First-principles data

crystal; case; theory; remark; solution energy (against bulk Sc) [eV]; solution energy (against a free Sc atom) [eV]
interstitial Sc in porous organosilicate glass (SiCOH) (methyl:Si ratio 2:3); charge state 0, ground-state site in each structural model, averaged over models; PBEsol on r²SCAN geometries; "not checked against measurements; the glass is a bond-switching model"; 1.15; -3.38